formula  case  functional  remark  mean energy of the Ta d level in the conduction band (above the valence band edge) [eV]  bottom of the Ta d level in the conduction band (above the valence band edge) [eV]  top of the Ta d level in the conduction band (above the valence band edge) [eV]  filling of the Ta d level in the conduction band [%]  share on Ta of the Ta d level in the conduction band [%]
InGaZnO₄ (R3m) with [Ta_In] = 4.9×10²⁰ cm⁻³ (4% of all In sites)  crystal with Ga and Zn in separate layers, periodic array of neutral dopants, at the undoped r2SCAN lattice, no spin-orbit coupling  LAK on r2SCAN geometries  not checked against measurements  3.64  3.44  3.78  0.0  57